Formula; Symmetry; Functional; Formation energy [eV/atom]
YAuZn₄; P6̄m2, #187; r2SCAN; -0.43
YSc3S6; P21/m; r²SCAN+rVV10; -2.26
Zr₂MoIn; P4/mmm, #123; r2SCAN; -0.28
Ge₄As₂Te₇; R3̄m, #166; r²SCAN+D4; 0.00
orthorhombic strontium digermanide; -; r²SCAN+rVV10; -0.57
Au₄Tl₂Sb; P1̄, #2; r2SCAN; -0.07
ThCo2Ni3; Cmmm; r2SCAN; -0.23
LiTlCdSe₃; Cm, #8; r²SCAN+rVV10; -0.71
ScFe4Ga4Al4; I4/mmm; r2SCAN; -0.31
Sc4AlN3; P63/mmc; r2SCAN; -1.73
BaCaAg₃; Cmcm, #63; r2SCAN; -0.28
YUB8; Cmmm; r2SCAN; -0.60
Ti₂NbBi; P4₂/mmc, #131; r²SCAN+rVV10; -0.13
CsMnH₃; R3̄m, #166; r2SCAN; -0.18
Li₃VCl₆; C2, #5; r2SCAN; -1.89
NdTa3O9; P21/m; r2SCAN; -3.30
Al₂Ge₂O₇; P2₁/c, #14; r2SCAN; -2.43
RaGe6N8; Imm2; r2SCAN; -0.34
CrVO4-type indium vanadate; -; r2SCAN; -2.29
BaZnOSe; Cmcm, #63; HSE06; -1.88
Ag2ZnGeTe4; I-4; r²SCANh; -0.26
dichromium carbide (Cr₂C); P3̄1m, #162; r2SCAN; 0.02
ScNi2In; Fm-3m; r2SCAN; -0.46
Zr₃Co₈Cu; R3m, #160; r2SCAN; -0.17
Sc₃HfO; P4/mmm, #123; r²SCAN+rVV10; -1.18
Cs6BaCl8; Fm-3m; r2SCAN; -2.37
Sr₂FeSbO₆; P2₁/c, #14; r²SCAN+U; -2.46
luzonite-type In₀.₂₅Ga₀.₇₅As; -; r²SCAN+rVV10; -0.40
Li3TbTe3; R-3; r2SCAN; -1.37
tristrontium tungstate (Sr₃WO₆); P2₁/c, #14; r2SCAN; -2.99
CuZn2BO4; I-42m; HSE06; -1.60
Sr2Co2Ge2N; C2/m; r2SCAN; -0.52